Simulation summary

Q: What does DFT (PBEsol) give for the point defect F_N (site 1 of 3) in Zr6N5 (C2/m) (substitution level 1/15)?
A: The substitution energy E_sub is 0.84 eV.